{"formula": "Ca2PdH5", "sg": "Cmmm, #65", "xc": "r2SCAN+rVV10", "largest principal plasma frequency [eV]": 2.37, "plasma frequency spread Δωp (max − min) [eV]": 1.20}